Computed values

## RbKCaSnO4 (P2/m), +3% biaxial strain parallel to (001)
HSE06 results
theoretical electronic band gap: 3.50 eV

## zirconium niobium molybdenum phosphide (ZrNbMoP3) (R3)
PBEsol results
theoretical electronic band gap: 0.00 eV

## HgNO2 (P2_1/c), 1.5 GPa
rVV10 results
theoretical electronic band gap: 1.71 eV

## Cd4HgSTe4 (R3m)
r²SCAN results
theoretical electronic band gap: 0.34 eV